{"formula": "amorphous Al2O3 with 7.2 OH per nm²", "case": "surface O atom (bonded to H and Al, and to Ta of the adsorbate; level with the adsorbate-free surface's top heavy atom) beside intact adsorbed Ta(NtBu)(NEt2)3, coverage 0.45 per nm²", "xc": "PBEsol ΔSCF on r²SCAN+rVV10 geometries", "remark": "its lab check passed, but had no case like this; one small patch, and a learned potential made the glass; the surface is metastable, as it has a lower form; at best metastable, as a reacted form is lower", "O 1s core-level binding energy (CLBE, from the surface's pre-adsorption vacuum level, aligned to one measured peak) [eV]": 536.59, "O 1s binding energy shift relative to the substrate peak [eV]": 0.55}
{"formula": "(0001)-oriented β-Si3N4 covered by NH2 and NH species at respective areal densities of 6.0 and 6.0 per nm²", "case": "etch step (*N)2SiF2 + HCl(g) + H2O(g) → (*N)SiClF2 + *NH + H2O(g) (HCl breaking the Si-N back bond, with H2O as the proton's relay; once the site has reacted with 1 HF; the site also has a dative bond to *NH2), 1.50 nm² slab model", "xc": "r²SCAN+rVV10", "remark": "not checked against measurements", "E(separated products) − E(separated reactants) [eV]": -0.10}
{"formula": "MoO2Br2* dissociation to MoO2Br* + Br* on the (112) face of Si-terminated tetragonal MoSi2 carrying 4.0 N(CH3)2 per nm²", "case": "lateral cell area: 1.24 nm²", "xc": "harmonic transition-state theory on RPBE//rev-vdW-DF2", "remark": "the saddle has no imaginary mode on a rigid slab; the surface itself rearranges; any barrier to entering the layer is left out; may be too fast, as any rise to the separated fragments isn't counted", "log₁₀ of the reaction probability per gas-surface collision at 300 °C, without blocking by the layer": -11.5}
{"formula": "AlN(0001) with 75% of the top-layer Al atoms terminated by OH and 25% by H2O", "case": "etch step *Al + *OH + HCl(g) → *Al-Cl + H2O(g) (HCl turning OH into H2O), 1.00 nm² slab model", "xc": "r²SCAN+rVV10", "remark": "other bonds change too; the polar slab has an unscreened field; the saddle covers only a later part of the step; the saddle may be that of another motion; the surface is metastable, as it has a lower form", "Al-Cl distance at the transition state (a bond that the reaction forms) [Å]": 3.79, "O-H distance at the transition state (a bond that the reaction forms) [Å]": 1.04, "chlorine–hydrogen separation in the transition state for the bond that breaks [Å]": 1.80, "oxygen–aluminum separation in the transition state for the bond that breaks [Å]": 1.82}
{"formula": "Ge(100)-(2×1), with one OH and one H on each dimer, and every OH on the same side of the row", "case": "F atom (bonded to Ge of the surface; accepting an H bond from O) of reacted XeF2 (split into Xe (with no bond to the surface) and 2 × F (on Ge)), coverage 0.78 per nm²", "xc": "r²SCAN+rVV10", "remark": "other products may be lower", "F–Ge bond length to the surface [Å]": 1.82, "H-bond distance as acceptor, measured to the H on the donor O [Å]": 2.06, "height above the topmost non-hydrogen atom of the adsorbate-free surface [Å]": -1.4}
{"formula": "silicon carbide", "sg": "F-43m, No. 216", "case": "substitutional Sc on the Si site at the C-core 90° Shockley partial, Burgers vector 1/6⟨112⟩, line along ⟨110⟩, glide plane (111), core structure: glide set, with the double-period reconstruction, one defect per 12.3 Å of line", "xc": "r2SCAN", "nearest-neighbor distance of Sc at the dislocation core, charge state 0 [Å]": 2.04, "Loewdin partial charge of the scandium atom at the dislocation core, for overall defect charge 0 [e]": 1.04, "Hirshfeld-projected atomic moment of scandium at the dislocation core for defect charge 0 [μ_B]": 0.06, "distance r from the core center, most stable site, charge state 0 [Å]": 0.6, "excess Voronoi volume, in the undecorated dislocation core, of the lowest-energy site for defect charge 0 [%]": 5.1}
{"formula": "a bilayer of PtSSe (S-Pt-Se from the bottom) on HfS2 in AbC BaC stacking", "case": "sites lettered from the bottom, anions in capitals, strained to a common lattice", "xc": "LDA", "remark": "not checked against measurements", "total energy relative to the AbC AcB stacking [meV per unit cell]": 12.04, "vertical distance between the nearest atomic planes of adjacent layers [Å]": 2.801, "electrostatic potential difference (vacuum above minus vacuum below) [mV]": 419.7, "interlayer shear mode of rigid layers [cm^-1]": 14.7, "rigid-layer breathing mode frequency [cm^-1]": 28.7}
{"formula": "the gas-phase protolysis SiBr3NH2 + NH3 → SiBr2(NH2)2 + HBr", "xc": "ωB97M-V//ωB97X-D3(BJ)", "enthalpy of reaction at 298 K [kJ mol⁻¹]": 6.1, "reaction Gibbs energy ΔrG at 100 °C and 1 bar [kJ mol⁻¹]": 9.1, "reaction Gibbs energy ΔrG at 200 °C and 1 bar [kJ mol⁻¹]": 9.4, "reaction Gibbs energy ΔrG at 300 °C and 1 bar [kJ mol⁻¹]": 9.4, "reaction Gibbs energy ΔrG at 400 °C and 1 bar [kJ mol⁻¹]": 9.2}
{"formula": "NiCp(NO) adsorbed on Ni/Si-terminated NiSi(111) precovered with 2.6 N(CH3)2 per nm²", "case": "lateral cell area: 1.16 nm²", "xc": "rev-vdW-DF2", "remark": "the layer rearranges into a higher form than its reference, and a lower one may exist; an adsorbed state may be short-lived", "d_min(Ni–Si), adsorbate Ni to surface Si [Å]": 2.28, "d_min(N–Si), adsorbate N to surface Si [Å]": 1.78, "d_min(N–Ni), adsorbate N to surface Ni [Å]": 2.16, "d_min(O–Si), adsorbate O to surface Si [Å]": 1.71, "maximum Ni–C bond distance in the adsorbate [Å]": 2.25, "longest carbon-carbon bond length in the adsorbate [Å]": 1.44}
{"formula": "gallium nitride", "case": "Li_Ga–Mg_Ga, most stable geometry for each charge state", "xc": "DD-r²SCAN", "remark": "the pair may not be bound; not checked against measurements", "V_rel (q = -2, EF = VBM) [Å3]": 5.6, "relaxation volume in charge state -2 with the Fermi level at the conduction band minimum [Å3]": -6.4, "dΔE_f/dε for (001) in-plane biaxial strain (positive in tension), q = -2, εF = 0 at the VBM [meV/%]": -121, "dE_f/dε for uniaxial stress ∥ [100] (ε > 0 in tension, q = -2, EF = E_VBM, min. over orientations) [meV/%]": -41, "maximum strain derivative of the defect formation energy over orientations, uniaxial tension along [100], charge state -2, Fermi level at the VBM [meV/%]": -39}
{"formula": "Si(100)-(2×1) saturated with coadsorbed NH2 and H (one of each per dimer, NH2 in a same-side arrangement along the row)", "case": "etch step (*Si)2(*SiH)Si(NH2) + HF(g) + HF(g) → (*Si)(*SiH)SiF(NH2) + *SiH + HF(g) (HF breaking the Si-Si back bond, with a second HF as the proton's relay), 1.18 nm² slab model", "xc": "HSE06-D3(BJ)//r²SCAN+rVV10", "remark": "not checked against measurements", "ΔE_ads of the co-adsorbed reactant pair (negative if favorable) [eV]": -1.55, "E(separated products) − E(separated reactants) [eV]": -0.55, "reaction energy E_rxn (separated reactants to separated products, best of the sites sampled) [eV]": -0.71, "energy of reaction from infinitely separated reactants to surface-bound products prior to desorption [eV]": -0.92}
{"formula": "monoclinic ZrO2", "sg": "P21/c", "case": "vanadium (V, which isn't a vacancy) on Zr's site, charge -2, spin 3/2, about C1 symmetry, nucleus: Zr with 7 O at 2.03 to 2.28 Å, 3.14 Å from the atom with the most spin", "xc": "r²SCAN on HSE06 geometries", "remark": "not checked against measurements", "⁹¹Zr quadrupole coupling constant CQ [MHz]": -23.9}
{"formula": "bare Ru(0001)", "case": "band of the symmetric C-H stretch of CH3 bonded to C (one mode per cell) at the reacting site before the step Et* → CH2=CH2* + H* (earlier: Et is adsorbed alone), 1.0 nm² cell", "xc": "r²SCAN+rVV10", "average length of the stretching bonds [Å]": 1.095, "Cartesian interatomic force constant along the bond [eV/Å²]": 29.3}
{"formula": "Pd2Si", "sg": "P-62m", "case": "Ir on Si's site, the lowest of the inequivalent sites, rich limits set by the pure elements or spontaneous vacancies, ignoring other compounds", "xc": "optB86b-vdW on r²SCAN geometries", "remark": "not checked against measurements", "solution energy of Ir under Pd-rich conditions, relative to bulk Ir [eV]": 1.18, "solution energy of Ir under Si-rich conditions, relative to bulk Ir [eV]": 3.20}
{"formula": "the aqueous equilibrium [La(C5H7O2)(H2O)7]²⁺ ⇌ [La(C5H7O2)(OH)(H2O)5]⁺ + H2O + H⁺", "case": "ligand, in any protonation state: acetylacetonate", "xc": "ωB97M-V/SMD//B3LYP-D4 with 12 explicit outer waters", "remark": "this method missed its lab check; the method's mean absolute error on like measurements is 1.6 log units", "−log₁₀ Ka (T = 25 °C)": 11.6, "ΔG° of reaction at 25 °C [kJ mol⁻¹]": 66.1}
{"formula": "tantalum nitride Ta4N3", "sg": "I4/mmm, No. 139", "case": "Cu_i diffusion, rock-salt (B1) derivative with ordered vacancies", "xc": "optB86b-vdW on r²SCAN geometries", "remark": "not checked against measurements; a lower path may be missing", "Em in the (001) plane [eV]": 4.26, "upper bound on the 3D migration barrier [eV]": 4.61, "dissolution energy of Cu at the rate-limiting saddle point (reference: bulk copper) [eV]": 7.44}
{"formula": "vertically stacked bilayer of SnSSe over PtSe2 (SnSSe ordered Se-Sn-S from below) in AbC BcA stacking", "case": "stacking listed bottom to top, anions in uppercase, layers strained to a common in-plane lattice constant", "xc": "r²SCAN+rVV10", "remark": "not checked against measurements", "ΔE relative to AbC AbC stacking [meV per unit cell]": -8.64, "vertical distance between the nearest atomic planes of adjacent layers [Å]": 3.073, "electrostatic potential difference (vacuum above minus vacuum below) [mV]": -250.0, "interlayer shear mode of rigid layers [cm^-1]": 16.6, "rigid-layer breathing mode frequency [cm^-1]": 28.0, "areal density of electrons transferred from the bottom to the top layer [×10¹² cm⁻²]": -0.54}
{"formula": "Si2N2O", "sg": "Cmc21", "case": "F on O's site next to N on O's site, charge +1, spin 1/2, about Cs symmetry, nucleus: N with 2 Si at 1.70 Å, part of the defect and with the most spin", "xc": "DD-PBE0 on HSE06 geometries", "isotropic ¹⁴N hfcc [MHz]": 27.4, "dipolar hyperfine coupling T of ¹⁴N (A∥ = A_iso + 2T) [MHz]": 38.8, "CQ(¹⁴N) [MHz]": 5.57, "Voronoi spin population of the atom [electrons]": 0.848}
{"formula": "pristine In0.5Ga0.5As(110)", "case": "F atom (bonded to Ga and In of the surface) of reacted ClF3 (split into Cl (on As and In), F (on Ga), F (on In) and F (on Ga and In)), areal coverage of 0.69 per square nanometer", "xc": "r²SCAN on r²SCAN+rVV10 geometries", "remark": "the alloy is an ordered stand-in; other products may be lower", "net Bader charge of the fluorine atom in the ground state [e]": -0.81, "q_Bader(F) with the core hole (hole charge included) [e]": -0.09, "number of electrons gained by the adsorbate on core-hole formation from Bader analysis, which overestimates the charge transfer": 0.23}
{"formula": "adsorbate-free Mo(110)", "case": "intact adsorbed CF2, areal coverage of 0.89 per square nanometer", "xc": "r²SCAN on r²SCAN+rVV10 geometries", "remark": "at best metastable, as a reacted form is lower", "work function Φ of the adsorbate/substrate system [eV]": 4.70}
{"formula": "amorphous InGaZnO4 with 6.9 OH per nm²", "case": "band of the O-H stretch of hydrogen-bonded OH bonded to Ga and In (one mode per cell) at the reacting site before the step O-H* + AlMe3 → O-AlMe2* + CH4, 1.2 nm² cell", "xc": "rev-vdW-DF2", "remark": "not checked against measurements; one small patch, and a learned potential made the glass", "per-cell infrared absorption intensity for light polarized normal to the surface [km/mol]": 7.8}
{"formula": "hexagonal lanthana", "case": "N_O center, spin magnetic moments of 0 and 1 μB in charge states +7 and +6, respectively, metastable in charge state +6", "xc": "r2SCAN", "remark": "it has rearranged away from the named sites; one charge is never the lowest (negative U); an unsure charge correction", "ΔQ in the one-dimensional configuration coordinate diagram (+7/+6) [amu^½ Å]": 5.59, "maximum ionic displacement between the +7 and +6 charge states [Å]": 0.29}
{"formula": "indium phosphide", "sg": "F-43m, No. 216", "case": "phosphorus vacancy in the phosphorus core of the Lomer dislocation, Burgers vector 1/2⟨110⟩, line along ⟨110⟩, glide plane (001), core structure: 5/7 ring, one defect per 16.7 Å of line", "xc": "r2SCAN", "remark": "this method missed its lab check in Si; includes the potential of a charged line, which depends on the cell; the crystal between the cell's cores is strongly sheared", "defect–dislocation binding energy at EF = EV + 0.37 eV, positive for attraction [eV]": 1.22, "defect–dislocation binding energy at EF = EV + 0.61 eV, positive for attraction [eV]": 1.22}
{"formula": "amorphous In-Zn oxide (In:Zn = 1:5)", "case": "O atom (bonded to 3 Zn; to 4 Zn without the defect; 2.52 Å from the defect) at an O vacancy (charge +2; the missing O was bonded to 1 In and 2 Zn; nearest metals In at 2.1 Å, Zn at 2.3 Å, Zn at 2.4 Å, Zn at 3.1 Å and Zn at 3.1 Å)", "xc": "r2SCAN", "remark": "not checked against measurements; a learned potential made the glass; without the cell's charged background, about 0.2 eV higher per unit of positive charge; with the core hole its sign may differ", "initial-state O 1s core-level binding energy shift relative to the O average in the defect-free film [eV]": -0.65, "initial-state O 1s core-level binding energy shift relative to the same atom in the defect-free structure [eV]": -0.33}